Calculated properties

r²SCAN run on Ho₂Rh₃Sn₅ [Cmc2₁, No. 36] finished: ρλ product along the least favorable axis = 99.2 ×10⁻¹⁶ Ω m²
r²SCAN run on Sc₄SnGeC [Cmcm, No. 63] finished: Sc 3d partial density of states at the Fermi level per eV per Sc atom = 0.10, Sn 5s partial density of states at the Fermi level per eV per Sn atom = 0.002, Sn 5p partial density of states at the Fermi level per eV per Sn atom = 0.033, Ge 4s partial density of states at the Fermi level per eV per Ge atom = 0.002, Ge 4p partial density of states at the Fermi level per eV per Ge atom = 0.035, C 2p partial density of states at the Fermi level per eV per C atom = 0.009
r²SCAN run on Chevrel-phase YbMo₆S₈ finished: B/G = 2.38, longitudinal sound velocity vL = 4.43 km/s, speed of sound (transverse waves) = 2.30 km/s, mean sound velocity vm = 2.57 km/s, T_Debye = 290 K, amorphous limit of the lattice thermal conductivity = 0.72 W/(m·K)
r²SCAN+U run on MnTi₃O₈ [P6₃mc, No. 186] finished: shear modulus μ = 79.0 GPa, E = 202 GPa, Poisson's coefficient ν = 0.28, ρ_calc = 4.11 g/cm3, bulk modulus (K) = 145 GPa, A^U = 0.43
r²SCAN run on CaNi₄AsP₂ [P4/mmm, No. 123] finished: volume = 13.8 Å³ per atom
HSE run on Ba₄CoI₂O₁₂ [R3̄m, No. 166] finished: calculated minimum direct band gap = 3.09 eV, calculated band gap with SOC = 3.01 eV
r²SCAN run on CaMgIn2 [P4/mmm] finished: optical reflectivity R at 450 nm = 73 %, optical reflectivity R at 550 nm = 76 %, optical reflectivity R at 633 nm = 77 %, optical reflectivity R at 650 nm = 77 %
r²SCAN run on K₃NaPt₂O₆ [C2/m, No. 12] finished: 3p-projected electron count per K site in the occupied bands = 5.9, mean energy of the filled potassium 3p states measured from the valence band edge = -13.46 eV, 5d-projected electron count per Pt site in the occupied bands = 7.7, mean energy of the filled platinum 5d states measured from the valence band edge = -3.61 eV, 2p-projected electron count per O site in the occupied bands = 5.0, mean energy of the filled oxygen 2p states measured from the valence band edge = -3.16 eV